Simulation summary

Within RPBE, migration of the complex of substitutional P and a vacancy on Al sites along the Σ3 (111) symmetric tilt grain boundary about [1-10] in CsCl-structured RhAl (remark: not checked against measurements) is found to have a segregation energy from the same defect in bulk RhAl (negative if bound) of -1.65 eV.